r²SCAN run on La₂Al₂Pb₃Ge (space group P3m1, No. 156), uniaxial [112̄0] strain of -0.8% finished: density of states within about 0.2 eV of the Fermi level = 0.504 states/eV per atom
SevenNet-0 (machine-learned potential) run on Ag2HgSiSTe3 (space group Cm) finished: lowest optical phonon at the zone centre (negative if imaginary) = 18.41 cm⁻¹
HSE06 run on Gd₃InO (space group Pm3̄m, No. 221) finished: density of states within about 0.2 eV of the Fermi level = 0.443 states/eV per atom, spin polarisation near the Fermi level = 35.51 %, largest spin moment on one atom = 7.073 μB
r²SCAN run on Ta3SnGe5 (space group C2) finished: mean distance from the Ta site to its 10 nearest neighbours = 2.837 Å